We ran r2SCAN on an In atom (bonded to 5 O at 2.06 to 2.29 Å) in InGaZnO4 (amorphous, low density, 5.24 g/cm³) (melt-quench model no. 6, without defects) (remark: such values missed their lab check, which had only other elements; a learned potential made the glass; the sign means little, as η is near 1) and found that its quadrupole coupling C_Q of ¹¹⁵In is -169 MHz and its field-gradient asymmetry η is 0.99.